Simulation summary

r2SCAN with half a core hole predicts that an O atom (neighbours Ga at 1.82 Å (which has 4 O), In at 2.10 Å (5 O), In at 2.13 Å (6 O)) in low-density amorphous InGaZnO₄ (4.75 g/cm³) (defect-free quenched configuration #2, spectral broadening 1 eV, measured ZnO peak used as the energy calibration standard) (remark: not checked against measurements; a learned potential made the glass) has a cross-section at the top of the only O K-edge NEXAFS peak of 1.08 Mb.

r2SCAN with a full core hole predicts that an O atom (neighbours Ga at 2.11 Å (which has 5 O), In at 2.11 Å (6 O), In at 2.22 Å (5 O), In at 2.28 Å (7 O)) in amorphous indium gallium oxide with an atomic In:Ga ratio of 1:1 (defect-free quenched configuration #4, spectral broadening 1 eV, measured ZnO peak used as the energy calibration standard) (remark: not checked against measurements; a learned potential made the glass) has a X-ray absorption cross-section σ at O K-edge peak 1 of 2 of 1.21 Mb and an O K-edge XAS peak cross-section (peak 2 of 2) of 1.01 Mb.

LAK with a full core hole on r2SCAN geometries gives an O atom (neighbours Zn at 1.94 Å (which has 4 O), In at 2.19 Å (6 O), In at 2.22 Å (6 O), In at 2.22 Å (6 O)) in amorphous mixed oxide of indium, gallium and zinc in the atomic proportions 5:1:3 (defect-free quenched configuration #3, spectral broadening 1 eV, measured ZnO peak used as the energy calibration standard) (remark: not checked against measurements; a learned potential made the glass) a X-ray absorption cross-section σ at O K-edge peak 1 of 3 of 0.75 Mb, an O K-edge XAS peak cross-section (peak 2 of 3) of 0.86 Mb and an absolute height of the 3rd of 3 oxygen K-edge absorption peaks of 0.70 Mb.

r2SCAN with a full core hole gives the mean spectrum of 8 random O atoms in amorphous mixed oxide of indium, gallium and zinc in the atomic proportions 4:2:3 (defect-free quenched configuration #3, spectral broadening 1 eV, measured ZnO peak used as the energy calibration standard) (remark: not checked against measurements; a learned potential made the glass) a cross-section at the top of the only O K-edge NEXAFS peak of 0.98 Mb.

r2SCAN with half a core hole predicts that an O atom (of a hydroxyl; neighbours In at 2.17 Å (which has 5 O), Zn at 2.26 Å (6 O), In at 2.27 Å (5 O); H at 0.971 Å; 0.97 Å from the defect) at interstitial H (charge +1; as a hydroxyl; nearest metals In at 2.5 Å, In at 2.6 Å, Zn at 2.7 Å, In at 2.8 Å and Zn at 2.8 Å) in amorphous In-Ga-Zn oxide (In:Ga:Zn = 1:1:2) (1 eV broadening, energy scale calibrated to ZnO's measured peak) (remark: not checked against measurements; a learned potential made the glass) has a X-ray absorption cross-section σ at O K-edge peak 1 of 2 of 0.92 Mb and an O K-edge XAS peak cross-section (peak 2 of 2) of 1.20 Mb.

r2SCAN with half a core hole gives an O atom (of a hydroxyl; neighbours Zn at 2.12 Å (which has 4 O), In at 2.19 Å (5 O), In at 2.20 Å (6 O); H at 0.982 Å; 0.98 Å from the defect) at interstitial H (charge +1; as a hydroxyl; nearest metals In at 2.5 Å, In at 2.6 Å, Zn at 2.8 Å, In at 3.1 Å and Ga at 3.3 Å) in amorphous In-Ga-Zn oxide (In:Ga:Zn = 10:1:1) (1 eV broadening, energy scale calibrated to ZnO's measured peak) (remark: not checked against measurements; a learned potential made the glass) a X-ray absorption cross-section σ at O K-edge peak 1 of 3 of 0.95 Mb, an O K-edge XAS peak cross-section (peak 2 of 3) of 1.24 Mb and an absolute height of the 3rd of 3 oxygen K-edge absorption peaks of 1.15 Mb.

r2SCAN with a full core hole predicts that an O atom (neighbours Ga at 1.86 Å (which has 5 O), Ga at 1.88 Å (4 O), Zn at 2.13 Å (5 O)) in amorphous In-Ga-Zn oxide (In:Ga:Zn = 2:2:1) (defect-free, quenched sample 2, 1 eV broadening, energy scale calibrated to ZnO's measured peak) (remark: not checked against measurements; a learned potential made the glass) has a X-ray absorption cross-section σ at O K-edge peak 1 of 4 of 0.88 Mb, an O K-edge XAS peak cross-section (peak 2 of 4) of 1.18 Mb, an absolute height of the 3rd of 4 oxygen K-edge absorption peaks of 0.88 Mb and a cross section at the 4th of 4 maxima in the O K-edge XANES of 0.39 Mb.

r2SCAN with half a core hole gives an O atom (neighbours Ga at 1.86 Å (which has 4 O), Ga at 1.94 Å (4 O), Zn at 2.17 Å (5 O), In at 2.20 Å (5 O)) in amorphous mixed oxide of indium, gallium and zinc in the atomic proportions 1:3:2 (defect-free quenched configuration #2, spectral broadening 1 eV, measured ZnO peak used as the energy calibration standard) (remark: not checked against measurements; a learned potential made the glass) a X-ray absorption cross-section σ at O K-edge peak 1 of 2 of 1.02 Mb and an O K-edge XAS peak cross-section (peak 2 of 2) of 1.37 Mb.

LAK with a full core hole on r2SCAN geometries gives the mean spectrum of 32 random O atoms in a-In₂O₃ (no defects, spectrum broadened by 1 eV and calibrated in energy to the experimental ZnO peak) (remark: not checked against measurements; a learned potential made the glass) a X-ray absorption cross-section σ at O K-edge peak 1 of 2 of 0.97 Mb and an O K-edge XAS peak cross-section (peak 2 of 2) of 0.71 Mb.

r2SCAN with half a core hole predicts that an O atom (neighbours Ga at 1.79 Å (which has 4 O), In at 2.09 Å (5 O), In at 2.10 Å (6 O)) in amorphous mixed oxide of indium, gallium and zinc in the atomic proportions 4:1:1 (defect-free quenched configuration #2, spectral broadening 1 eV, measured ZnO peak used as the energy calibration standard) (remark: not checked against measurements; a learned potential made the glass) has a X-ray absorption cross-section σ at O K-edge peak 1 of 3 of 1.07 Mb, an O K-edge XAS peak cross-section (peak 2 of 3) of 0.76 Mb and an absolute height of the 3rd of 3 oxygen K-edge absorption peaks of 0.55 Mb.

r2SCAN with a full core hole predicts that an O atom (neighbours Ga at 1.84 Å (which has 4 O), Ga at 1.90 Å (5 O), Zn at 1.96 Å (5 O)) in amorphous mixed oxide of indium, gallium and zinc in the atomic proportions 2:1:2 (defect-free quenched configuration #3, spectral broadening 1 eV, measured ZnO peak used as the energy calibration standard) (remark: not checked against measurements; a learned potential made the glass) has a X-ray absorption cross-section σ at O K-edge peak 1 of 3 of 1.36 Mb, an O K-edge XAS peak cross-section (peak 2 of 3) of 0.96 Mb and an absolute height of the 3rd of 3 oxygen K-edge absorption peaks of 0.45 Mb.

LAK with a full core hole on r2SCAN geometries gives an O atom (neighbours In at 2.11 Å (which has 4 O), In at 2.19 Å (6 O), In at 2.27 Å (6 O), In at 2.45 Å (5 O); 2.59 Å from the defect) at an O vacancy (charge +2; the missing O was bonded to 3 In; nearest metals In at 2.3 Å, In at 2.5 Å, In at 2.6 Å, In at 2.6 Å and Ga at 3.5 Å) in amorphous indium gallium oxide with an atomic In:Ga ratio of 3:1 (broadening width 1 eV, energies corrected to reproduce the experimental peak in ZnO) (remark: not checked against measurements; a learned potential made the glass) a X-ray absorption cross-section σ at O K-edge peak 1 of 3 of 0.94 Mb, an O K-edge XAS peak cross-section (peak 2 of 3) of 0.67 Mb and an absolute height of the 3rd of 3 oxygen K-edge absorption peaks of 0.56 Mb.